Simulation summary

Formula	Space group	System	Functional	Volume [Å³ per atom]
tetragonal K2CdGeSe4	I-4, no. 82	-	DFT (r2SCAN)	30.8
WMoCSi	Pmm2	-	DFT (PBEsol)	12.7
tetragonal Hg2STe	P-4m2, no. 115	+1% biaxial strain in the (001) plane	DFT (r2SCAN)	30.7
trigonal HfZr2S2Se4	P3m1, no. 156	-1.5% biaxial strain in the (0001) plane	PET-OMAD-S+D3(BJ) (machine-learned potential)	21.3